First-principles data

amorphous Ga-Zn oxide (Ga:Zn = 1:5), O atom (of those within 4 Å) whose 1s level changes most at an O vacancy (charge +2) | r²SCAN with a full core hole (remark: such values missed their lab check; a learned potential made the glass; some sites include a lasting rearrangement of the glass) | 3-site average of the K-shell photoabsorption threshold Eth of O in 3-fold Zn coordination (0.25 Mb crossing, 1 eV smearing, calibrated to the experimental ZnO peak position): 531.37 eV | 7-site average of the K-shell photoabsorption threshold Eth of O in 4-fold Zn coordination (0.25 Mb crossing, 1 eV smearing, calibrated to the experimental ZnO peak position): 531.98 eV | E_centroid (O K-edge XAS, 528–548 eV, 1 eV broadening, calibrated to expt. ZnO peak, avg. of 29 sites): 538.66 eV | centre of gravity of the oxygen K-edge X-ray absorption from 528 to 548 eV, with 1 eV broadening and the energy scale set by the measured ZnO peak, smallest of 29 site values: 538.31 eV | centre of gravity of the oxygen K-edge X-ray absorption from 528 to 548 eV, with 1 eV broadening and the energy scale set by the measured ZnO peak, largest of 29 site values: 539.04 eV | O K-edge NEXAFS centroid variability between sites (1 SD, n = 29): 0.18 eV
amorphous In-Ga-Zn oxide (In:Ga:Zn = 3:2:1), O atom (bonded to 3 In; 3.56 Å from the defect) at an O vacancy (charge +2; the missing O was bonded to 1 In, 2 Ga and 1 Zn; nearest metals Zn at 2.4 Å, Ga at 2.5 Å, In at 2.8 Å, Ga at 2.9 Å and Ga at 3.5 Å) | r²SCAN (remark: not checked against measurements; a learned potential made the glass; without the cell's charged background, about 0.2 eV higher per unit of positive charge; with the core hole its sign may differ) | initial-state O 1s binding energy relative to the average for oxygen in the defect-free film: -0.11 eV | initial-state O 1s core-level shift (CLS) from the same atom's binding energy in the pristine structure: -0.16 eV
C_i near the SiO₂/4H-SiC(0001) and (000-1) interfaces (structure model 3), SiO₂ on C-face 4H-SiC(0001̄), 0.6 Å from interface 2 into the amorphous SiO₂, bonded to 1 C and 1 O (charge +2), bonded to 1 C, 1 H, 1 O and 1 Si (charge -2) | HSE (remark: one site in one model; a metastable level; includes a wider rearrangement of the stack; the defect moves or rebonds away from this site; this method missed its lab check) | E(-1/-2) − EV in terms of the 4H-SiC valence band edge: 3.07 eV | ε(-1/-2) relative to the conduction band minimum of 4H-SiC, measured downward: 0.06 eV | Et − Ev (-1/-2), a-SiO₂: 5.69 eV | depth of the (-1/-2) defect level below the conduction band edge of amorphous SiO₂: 1.78 eV
aqueous-phase scission of the silicon–oxygen bond in SiF₃-OSi(OH)₃ (a molecular model for SiO₂) by the HF₂⁻ ion, plus 2 explicit H2O, etchant conc. 1 M, proceeding associatively | ωB97M-V/C-PCM//B3LYP-D4 (remark: this method missed its lab check) | activation free energy at 25 °C (largest rise from the reactants or any earlier minimum): 34.1 kJ/mol | log10 of the per-bond transition state theory rate in s⁻¹ at 25 °C in 1 M etchant: 6.8
CoSi2 (space group Fm-3m), interstitial F, having pushed one Co off its site | RPBE (remark: not checked against measurements) | ΔEf relative to the most stable F site (Co-rich limit set by E_f = 0 for a native defect): 0.00 eV | ΔEf relative to the most stable F site (Si-rich limit set by E_f = 0 for a native defect): 0.67 eV | E_f − E_f,min for F sites at mid-range chemical potentials: 0.22 eV
amorphous In-Zn mixed oxide with a molar In-to-Zn ratio of 1:1, Zn atom (bonded to 5 O at 2.02 to 2.20 Å), quenched sample no. 6, free of defects | r²SCAN with semicore states (remark: such values missed their lab check; a learned potential made the glass) | ⁶⁷Zn C_Q: 25.5 MHz
amorphous In-Zn mixed oxide with a molar In-to-Zn ratio of 1:2, O atom (bonded to 2 In and 2 Zn; 3.51 Å from the defect) at an O vacancy holding one H (charge -1; as H on metal; the missing O was bonded to 5 Zn; nearest metals Zn at 1.8 Å, Zn at 1.9 Å, Zn at 2.1 Å, Zn at 2.2 Å and Zn at 2.3 Å) | LAK on r²SCAN geometries (remark: such values missed their lab check; a learned potential made the glass; it may ionize in a larger cell; metals trap two of the electrons, and in HSE06 such forms are almost never as stable as charge +1) | C_Q(¹⁷O): -3.28 MHz
the seventh transition state in the aqueous cleavage of the Si-N bond of Si(NH2)2F-N(SiH3)2 (a cluster model of silicon nitride) by water (helped by NH3), 3 further explicit waters, etchant at 1 mol/L, associative path; at this point: H transfer | ωB97M-V/SMD//B3LYP-D4 | Si-N WBO (bond to leaving group): 0.39 | IAO charge on the central Si atom: 1.79 e | q_IAO(leaving N): -1.09 e
cubic SrTiO₃, Liᵢ, under the most favourable growth conditions for the dopant, Δμ_Li = -0.44 eV relative to the elemental phase | r²SCAN with HSE06 band edges + a hydrogenic model with r²SCAN's band mass (remark: a lower state may be missing; not checked against measurements) | defect formation energy at the valence band maximum (q = 0): 1.40 eV
a single Si adatom on monolayer 1T-SnS2 | rev-vdW-DF2 (remark: the same calculation in r2SCAN+rVV10 missed its lab check on barriers) | lowest-barrier direction's hop activation energy: 0.363 eV
θ-CuAl₂(001) (Al-terminated)/TiN(001) CSL interface with Ti in place of Al, 1 solute per 0.72 nm², 1:4 surface unit cell match, twist angle 0°, TiN strain 0.3% and 0.3% | r²SCAN (remark: this method missed its lab check; an idealized interface, with no sites tried inside the TiN) | solute-induced change in the work of separation per solute atom in the Rice-Wang model, solute on the TiN side after fracture (negative = embrittling): 3.44 eV | solute-induced change in the work of separation per unit area, with the solute left on the TiN fracture surface: 0.77 J/m²
(111) surface of silicon with every outermost atom terminated by a single hydrogen atom, etch step (*Si)GeH2(OH) + HF(g) + H2O(g) → *SiH + GeH2F(OH)(g) + H2O(g) (HF breaking the last Ge-Si back bond, with H2O as the proton's relay), computational cell spanning 1.15 nm² in the surface plane | HSE06-D3(BJ)//r²SCAN+rVV10 (remark: its k-points omit Γ, so the gap may be too wide; the reference surface relaxed to a lower form; the saddle covers only part of the step) | calculated thin-slab band gap including surface states at the transition state: 1.83 eV